First-principles data

Compound; Symmetry; Functional; Remark; Result
Mn3TaTi2; P4/mmm; MACE-MPA-0 (machine-learned potential); -; "shear modulus (Hill average) 83.26 GPa; Young's modulus (Hill average) 219.3 GPa; elastic constant C11 371.2 GPa; elastic constant C12 117.8 GPa; elastic constant C13 115.1 GPa; elastic constant C33 361.3 GPa"
As2Co6La; P4/mmm; PET-OMat-S (machine-learned potential); -; "shear modulus (Hill average) 47.45 GPa; Young's modulus (Hill average) 125.4 GPa; elastic constant C11 209.7 GPa; elastic constant C12 39.13 GPa; elastic constant C13 106.3 GPa; elastic constant C33 133.9 GPa"
Sc3Au4; I4/mmm; MACE-MPA-0 (machine-learned potential); -; "shear modulus (Hill average) 41.69 GPa; Young's modulus (Hill average) 108.9 GPa; elastic constant C11 122.5 GPa; elastic constant C12 80.02 GPa; elastic constant C13 68.41 GPa; elastic constant C33 167.8 GPa"
AlPSSi; P3m1; PET-OMAD-S+D3(BJ) (machine-learned potential); -; "shear modulus (Hill average) 31.44 GPa; Young's modulus (Hill average) 77.53 GPa; elastic constant C11 136.4 GPa; elastic constant C12 28.47 GPa; elastic constant C13 20.60 GPa; elastic constant C33 59.27 GPa"
CaGdPTe; R3m; PBEsol; -; "shear modulus (Hill average) 37.60 GPa; Young's modulus (Hill average) 92.76 GPa; elastic constant C11 108.4 GPa; elastic constant C12 29.27 GPa; elastic constant C13 38.01 GPa; elastic constant C33 94.53 GPa"
CsAgCdTe2; I-4m2; BLYP; -; "shear modulus (Hill average) 6.02 GPa; Young's modulus (Hill average) 16.16 GPa; elastic constant C11 38.59 GPa; elastic constant C12 5.15 GPa; elastic constant C13 10.64 GPa"
V2MnPd9; P4/mmm; PET-OMat-S (machine-learned potential); -; "shear modulus (Hill average) 74.91 GPa; Young's modulus (Hill average) 194.5 GPa; elastic constant C11 229.0 GPa; elastic constant C12 128.8 GPa; elastic constant C13 127.9 GPa; elastic constant C33 218.8 GPa"
AgScTe2; I-42d; r2SCAN; -; "shear modulus (Hill average) 7.40 GPa; Young's modulus (Hill average) 20.94 GPa; elastic constant C11 47.64 GPa; elastic constant C12 36.81 GPa; elastic constant C13 38.67 GPa"
CCrFe2Sn; P4/mmm; r2SCAN; doubtful; "shear modulus (Hill average) 54.44 GPa; Young's modulus (Hill average) 144.0 GPa; elastic constant C11 304.7 GPa; elastic constant C12 98.35 GPa; elastic constant C13 44.90 GPa; elastic constant C33 248.6 GPa"
AlHf2N; R3m; PET-OMAD-S (machine-learned potential); -; "shear modulus (Hill average) 86.54 GPa; Young's modulus (Hill average) 217.2 GPa; elastic constant C11 258.4 GPa; elastic constant C12 83.36 GPa; elastic constant C13 97.69 GPa; elastic constant C33 254.7 GPa"
Ag2AlGaS4; I-4; PET-MAD-S 1.6+D3(BJ) (machine-learned potential); -; "shear modulus (Hill average) 19.45 GPa; Young's modulus (Hill average) 53.10 GPa; elastic constant C11 86.97 GPa; elastic constant C12 59.30 GPa; elastic constant C13 56.80 GPa; elastic constant C33 73.21 GPa"
Pb6SSe3Te2; P3m1; PET-OMAD-S (machine-learned potential); -; "shear modulus (Hill average) 22.34 GPa; Young's modulus (Hill average) 57.79 GPa; elastic constant C11 75.75 GPa; elastic constant C12 25.07 GPa; elastic constant C13 39.38 GPa; elastic constant C33 60.12 GPa"
Cu2InLaTe4; P2/m; PET-OMat-S (machine-learned potential); -; "shear modulus (Hill average) 14.76 GPa; Young's modulus (Hill average) 39.21 GPa; Poisson's ratio (Hill average) 0.328; longitudinal speed of sound in a polycrystal 3.056 km/s; transverse speed of sound in a polycrystal 1.546 km/s; elastic Debye temperature 166.2 K"
Hg3AsI3; Pm; PBEsol; -; "shear modulus (Hill average) 4.76 GPa; Young's modulus (Hill average) 12.69 GPa; Poisson's ratio (Hill average) 0.334; longitudinal speed of sound in a polycrystal 1.666 km/s; transverse speed of sound in a polycrystal 0.832 km/s"
Cu4PdU; F-43m; r2SCAN; -; "shear modulus (Hill average) 69.10 GPa; Young's modulus (Hill average) 181.8 GPa; elastic constant C11 251.6 GPa; elastic constant C12 120.2 GPa; elastic constant C44 71.47 GPa"
SSe3Zr4; C2; PBEsol; -; "shear modulus (Hill average) 84.16 GPa; Young's modulus (Hill average) 209.8 GPa; Poisson's ratio (Hill average) 0.246; longitudinal speed of sound in a polycrystal 5.994 km/s; transverse speed of sound in a polycrystal 3.478 km/s; elastic Debye temperature 431.3 K"